Calculated properties

With TPSS, we obtain for orthorhombic In$_{3}$GaN$_{3}$As (space group #38) (+1.5% shear strain between [001] and [100]) an E(ε) − E(0) of 0.614 meV atom⁻¹ and a shear stress of 0.749 GPa.
With PBEsol, we obtain for orthorhombic In$_{3}$AsSb$_{2}$ (space group #44) (+0.75% biaxial strain in the (001) plane) an E(ε) − E(0) of 0.685 meV atom⁻¹ and a mean in-plane stress σ$_{∥}$ (positive = tensile) of 0.439 GPa.
With MACE-MPA-0 (machine-learned potential), we obtain for trigonal Zn$_{6}$S$_{2}$Se$_{3}$Te (space group #156) (+4.5% shear strain between [0001] and [1-100]) an E(ε) − E(0) of 2.937 meV atom⁻¹ and a shear stress of 0.892 GPa.
Calculations on hexagonal AlBNP (space group #187) (+1.5% biaxial strain in the (0001) plane, other dimensions held) with PET-OMat-S+D3(BJ) (machine-learned potential) yield an E(ε) − E(0) of 11.36 meV atom⁻¹ and a mean in-plane stress σ$_{∥}$ (positive = tensile) of 8.306 GPa.
Calculations on double perovskite Cs2NaBiI6 (+1.5% isotropic strain within the (111) plane) with PET-MAD-S 1.6 (machine-learned potential) yield an E(ε) − E(0) of 1.480 meV atom⁻¹ and a mean in-plane stress σ$_{∥}$ (positive = tensile) of 0.320 GPa.
Calculations on MgCd2SeTe2 (space group P3m1) (-2.4% uniaxial strain along [1-100], other dimensions held) with PET-OMat-S (machine-learned potential) yield an E(ε) − E(0) of 3.703 meV atom⁻¹ and a uniaxial normal stress (compression negative) of -1.494 GPa.
Calculations on orthorhombic hafnium iridium rhodium arsenide (HfIr$_{3}$Rh$_{3}$As$_{4}$) (space group #38) (-1% biaxial strain in the (100) plane) with MACE-MPA-0 (machine-learned potential) yield an E(ε) − E(0) of 1.747 meV atom⁻¹ and a mean in-plane stress σ$_{∥}$ (positive = tensile) of -1.798 GPa.
With PBEsol, we obtain for tetragonal ruthenium oxide (RuO$_{2}$) (space group #136) (+2.4% biaxial strain in the (001) plane, other dimensions held) (remark: doubtful) an E(ε) − E(0) of 19.57 meV atom⁻¹.
Calculations on hexagonal Na$_{3}$Sb (+1.5% biaxial strain in the (0001) plane) with PET-OMAD-S (machine-learned potential) yield an E(ε) − E(0) of 2.116 meV atom⁻¹ and a mean in-plane stress σ$_{∥}$ (positive = tensile) of 0.758 GPa.
With GFN1-xTB (tight binding), we obtain for orthorhombic InGa$_{2}$P$_{2}$As (space group #44) (+2.4% uniaxial strain along [100], other dimensions held) an E(ε) − E(0) of 4.727 meV atom⁻¹ and a uniaxial normal stress (compression negative) of 2.594 GPa.
Calculations on trigonal Mg$_{3}$Zn$_{2}$CdS$_{3}$Se$_{3}$ (space group #157) (-2.4% uniaxial strain along [0001]) with PET-OMAD-S (machine-learned potential) yield an E(ε) − E(0) of 2.788 meV atom⁻¹ and a uniaxial normal stress (compression negative) of -1.506 GPa.
Calculations on monoclinic HgZn$_{4}$S$_{3}$Se$_{2}$ (space group #8) (-1% biaxial strain in the (0001) plane) with PBEsol yield an E(ε) − E(0) of 1.883 meV atom⁻¹ and a mean in-plane stress σ$_{∥}$ (positive = tensile) of -1.268 GPa.
With PBE, we obtain for orthorhombic tantalum niobium oxide (TaNbO$_{5}$) (space group #26) (+0.75% uniaxial strain along [010]) an E(ε) − E(0) of -0.007 meV atom⁻¹ and a uniaxial normal stress (compression negative) of 0.189 GPa.
Calculations on tetragonal Sn$_{2}$Al intermetallic (space group #139) (-1.5% uniaxial strain along [110]) with PBE (remark: doubtful) yield an E(ε) − E(0) of -1.384 meV atom⁻¹.
Calculations on tetrataenite (NiFe) (+1% uniaxial strain along [100], other dimensions held) with MACE-MPA-0 (machine-learned potential) yield an E(ε) − E(0) of 1.080 meV atom⁻¹ and a uniaxial normal stress (compression negative) of 2.996 GPa.
Calculations on monoclinic SnGe$_{4}$Si (space group #5) (+1.8% shear strain between [100] and [010]) with PBEsol yield an E(ε) − E(0) of 1.380 meV atom⁻¹ and a shear stress of 1.159 GPa.
With WC, we obtain for indium antimonide (InSb) (+2% uniaxial strain along [110], other dimensions held) an E(ε) − E(0) of 2.372 meV atom⁻¹ and a uniaxial normal stress (compression negative) of 1.459 GPa.
With PBE, we obtain for a two-dimensional (2D) nanosheet of GeBi$_{2}$Se$_{2}$Te$_{2}$ (+1% uniaxial strain in its plane, at right angles to a shortest lattice vector) an E(ε) − E(0) of 0.459 meV atom⁻¹ and an in-plane uniaxial stress (+ tensile, − compressive) of 0.742 N/m.
With PET-MAD-S 1.6 (machine-learned potential), we obtain for orthorhombic In$_{2}$AlNAs$_{2}$ (space group #44) (+1.2% shear strain between [001] and [010]) an E(ε) − E(0) of 0.474 meV atom⁻¹ and a shear stress of 0.563 GPa.
Calculations on orthorhombic titanium molybdenum silicide (TiMoSi$_{4}$) (space group #22) (+1% uniaxial strain along [100]) with MACE-MPA-0 (machine-learned potential) yield an E(ε) − E(0) of 1.294 meV atom⁻¹ and a uniaxial normal stress (compression negative) of 2.967 GPa.
With PET-MAD-S 1.6 (machine-learned potential), we obtain for InTaO4 (space group Cmmm) (-1% biaxial strain in the (100) plane) an E(ε) − E(0) of 3.524 meV atom⁻¹ and a mean in-plane stress σ$_{∥}$ (positive = tensile) of -4.761 GPa.
Calculations on 3R-MoSSe (space group R3m) (-2% biaxial strain in the (0001) plane) with PBE+D3(BJ) yield an E(ε) − E(0) of 11.88 meV atom⁻¹ and a mean in-plane stress σ$_{∥}$ (positive = tensile) of -5.349 GPa.
With PET-OMat-S+D3(BJ) (machine-learned potential), we obtain for trigonal In$_{2}$Ga$_{2}$Se$_{3}$Te (space group #156) (+3.38% shear strain between [11-20] and [1-100]) an E(ε) − E(0) of 2.080 meV atom⁻¹ and a shear stress of 0.722 GPa.
Calculations on fergusonite LaNbO$_{4}$ (+0.5% biaxial strain in the (010) plane) with MACE-MPA-0 (machine-learned potential) yield an E(ε) − E(0) of 0.492 meV atom⁻¹ and a mean in-plane stress σ$_{∥}$ (positive = tensile) of 1.072 GPa.
Calculations on hexagonal tantalum vanadium tungsten carbide (TaV$_{4}$WC$_{6}$) (space group #174) (-0.8% biaxial strain in the (0001) plane) with PET-OMat-S (machine-learned potential) yield an E(ε) − E(0) of 2.350 meV atom⁻¹ and a mean in-plane stress σ$_{∥}$ (positive = tensile) of -4.820 GPa.
Calculations on orthorhombic magnesium palladium fluoride (MgPdF$_{4}$) (space group #65) (-1% biaxial strain in the (010) plane) with PET-MAD-S 1.6 (machine-learned potential) yield an E(ε) − E(0) of 1.338 meV atom⁻¹ and a mean in-plane stress σ$_{∥}$ (positive = tensile) of -1.701 GPa.
With SevenNet-0 (machine-learned potential), we obtain for tetragonal Mo$_{5}$RuAl$_{2}$ intermetallic (space group #115) (-1.6% biaxial strain in the (110) plane) an E(ε) − E(0) of 8.632 meV atom⁻¹ and a mean in-plane stress σ$_{∥}$ (positive = tensile) of -5.707 GPa.
With LDA, we obtain for ZnTe (space group P6422) (+1.5% biaxial strain in the (0001) plane) an E(ε) − E(0) of 3.177 meV atom⁻¹ and a mean in-plane stress σ$_{∥}$ (positive = tensile) of 1.357 GPa.
With PBE, we obtain for tetragonal Fe (space group #139) (-2% biaxial strain in the (100) plane) (remark: doubtful) an E(ε) − E(0) of 14.51 meV atom⁻¹.
Calculations on monoclinic platinum palladium germanide (PtPd$_{3}$Ge$_{4}$) (space group #6) (-2% biaxial strain in the (001) plane) with MACE-MPA-0 (machine-learned potential) yield an E(ε) − E(0) of 6.660 meV atom⁻¹ and a mean in-plane stress σ$_{∥}$ (positive = tensile) of -3.272 GPa.
With Stillinger-Weber (force field), we obtain for a two-dimensional (2D) nanosheet of W$_{2}$MoTe$_{2}$SSe$_{3}$ (-0.75% biaxial strain in its plane) an E(ε) − E(0) of 1.480 meV atom⁻¹ and a mean in-plane 2D stress (positive = tensile) of -0.996 N/m.
With MACE-MPA-0 (machine-learned potential), we obtain for trigonal hafnium niobium oxide (Hf$_{2}$NbO$_{6}$) (space group #164) (+1.5% biaxial strain in the (0001) plane) an E(ε) − E(0) of 3.884 meV atom⁻¹ and a mean in-plane stress σ$_{∥}$ (positive = tensile) of 3.781 GPa.